DFT results

- NaAgBeGeO<sub>4</sub> (No. 7), lithium atom occupying a beryllium lattice site: derived from HSE06, and from the study of a defect (r2SCAN, against HSE06's band edges, with one trapped carrier's self-interaction removed) depth of the dopant acceptor level from the nearest band edge 1.41 eV
- La<sub>6</sub>WO<sub>12</sub> (No. 148), calcium atom occupying a lanthanum lattice site: derived from HSE06, and from the study of a defect (r2SCAN, against HSE06's band edges, with one trapped carrier's self-interaction removed) depth of the dopant acceptor level from the nearest band edge 1.06 eV
- ordered CsSbTe<sub>0.25</sub>SeS<sub>0.75</sub> (No. 2), tin atom occupying an antimony lattice site: derived from HSE06, and from the study of a defect (r2SCAN+rVV10, against HSE06's band edges, with one trapped carrier's self-interaction removed) depth of the dopant acceptor level from the nearest band edge 0.92 eV
- lead diselenite (PbSe<sub>2</sub>O<sub>5</sub>) (No. 14), arsenic atom occupying a selenium lattice site: derived from HSE06, and from the study of a defect (r2SCAN+rVV10, against HSE06's band edges, with one trapped carrier's self-interaction removed) depth of the dopant acceptor level from the nearest band edge 1.41 eV